{"compound": "orthorhombic Cu₃Sr₂S₄O", "space_group": "Imm2", "method": "DFT-r2SCAN", "remark": "doubtful: the cell and its end members may not have kept one structure", "formation energy referenced to the Immm phases of Sr₂Cu₃O₅ and Sr₂Cu₃S₅ [meV/atom]": 90.40}